Calculated properties

1. cubic diamond (C), Cu at a substitutional site, net spin 2 μB at charge +1 and 3 μB at charge 0: r²SCAN (remark: the spin is unsure; this method missed its lab check) donor level (+/0) above E_v 0.54 eV, donor level (+/0) below E_c 3.82 eV
2. amorphous SiO₂ with a methylated surface, used as a model of SiOCH, having 2.8 Si-CH₃ and 1.4 OH per square nanometer, reaction [C4H7O2]* + Ru(EtCp)2 → EtCp* + [C4H7O2]Ru(EtCp) (Ru(EtCp)2 = bis(ethylcyclopentadienyl)ruthenium) at a full inhibitor layer of butanoic acid (bound by nPrCOOH + OH* → C4H7O2* + H2O; 0.7 per nm²), 1.45 nm² cell: rev-vdW-DF2//r²SCAN+rVV10 (remark: not checked against measurements; a higher saddle may lie on the way; from a constrained structure, not a true saddle; one patch of a glass that a learned potential made; the slab may have a lower form) apparent barrier (transition state vs. separated reactants) 2.34 eV, activation energy E_a referenced to the adsorbed state 2.96 eV
3. Nb-doped Σ9 (114)[11̄0] symmetric tilt grain boundary in bcc Mo, one solute atom per 0.84 nm²: RPBE (remark: the same calculation in r2SCAN missed its lab check) segregation energy at the most stable site, relative to a substitutional site in bulk Mo (negative = favorable segregation) -0.49 eV
4. neutral Rb atom interacting with a neutral Rh atom in vacuum, lowest electronic state found: scalar-relativistic r²SCAN energy of the HOMO with the atoms 0.7 Å apart -3.24 eV, energy of the HOMO with the atoms 0.8 Å apart -3.81 eV, energy of the HOMO with the atoms 0.9 Å apart -4.96 eV, energy of the HOMO with the atoms 1 Å apart -5.79 eV, energy of the HOMO with the atoms 1.1 Å apart -6.36 eV, energy of the HOMO with the atoms 1.2 Å apart -6.05 eV
5. gas-phase reaction SbH2(NiPr2) → SbH + HNiPr2: PBE0-D3(BJ) (remark: not checked against measurements) ΔH_rxn at 298 K 63.2 kJ mol⁻¹, reaction entropy ΔS_r (298 K, 1 bar) 152 J/(mol K)
6. alpha-Al₂O₃ (R3̄c), Mo at the Al position: r²SCAN with HSE06 band edges no-phonon line energy for electron trapping by the defect in charge state +1 4.50 eV, reorganisation energy λ for electron capture by a centre of charge +1 1.05 eV, mean phonon energy E_ph for capture of an electron by the +1 charge state 97 meV, lower bound to the Huang-Rhys S factor for electron capture at a centre in charge state +1 10.8, classical CC-diagram barrier to nonradiative electron trapping by a defect of charge +1 2.85 eV, PL FWHM (300 K, electron capture, initial charge +1) 0.77 eV
7. 2×1-reconstructed (100) face of silicon with one hydrogen atom chemisorbed on every dimer atom, band of the C-H stretch of CH2 bonded to C and N (the lower in wavenumber of 2 such; one mode per cell) at the reacting site after the step Si-H* + Hf(NEtMe)4 → Si-NEtMe* + HfH(NEtMe)3, 1.2 nm² cell: GGA-PBEsol (remark: not checked against measurements; the product may have lower forms; rough, from few k-points) in-plane IR intensity per cell (x + y) 160 km/mol
8. Mo in hcp Ru at the symmetric tilt grain boundary with boundary plane (101̄3) and rotation axis [12̄10], one solute atom per 0.67 nm²: RPBE (remark: only its sign in r2SCAN was checked against measurements) Rice-Wang ΔW_sep per solute, no solute migration to a better surface site after cleavage (< 0 embrittling) 0.28 eV
9. beta-Si₃N₄ (P6₃/m), K interstitial: r²SCAN with HSE06 band edges (remark: the carriers may be the host's own; a lower state may be missing; a further charge may be stable) only stable charge state 1 e
10. ferroelectric LiTaO₃, Ti at the Ta position, in the growth that favours it most, with chemical potentials relative to the elements of -7.8 eV for Ti and -8.36 eV for Ta: r²SCAN with HSE06 band edges (remark: not checked against measurements) defect formation energy of the +3 charge state for E_F at the valence band edge -1.46 eV, defect formation energy of the +2 charge state for E_F at the valence band edge -0.45 eV, defect formation energy of the -1 charge state for E_F at the valence band edge 3.03 eV, defect formation energy of the -2 charge state for E_F at the valence band edge 7.92 eV, formation energy (E_F = E_g/2) 0.31 eV
11. the reaction RhCp(CO)2(g) + 5 NH3(g) → Rh(s) + 5 HCN(g) + 2 CO(g) + 15/2 H2(g): CCSD(T) with measured sublimation enthalpies reaction enthalpy ΔH at T = 298 K 8.52 eV
12. unsupported r-HfO₂(111) film (R3, 4 cation layers), indexed on a 5.1 × 5.1 × 5.1 Å cell, bare, faces named by its polarization as cut: HSE06 on r²SCAN+rVV10 geometries (remark: not checked against measurements; the film left that phase as it relaxed, and what it became depends on the search) surface excess energy per unit area relative to the parent crystal, averaged over both sides 0.924 J/m², energy with respect to the bulk monoclinic (P21/c) phase 528.3 meV per cation, E_vac(P+ face) − E_vac(P− face) -1.91 eV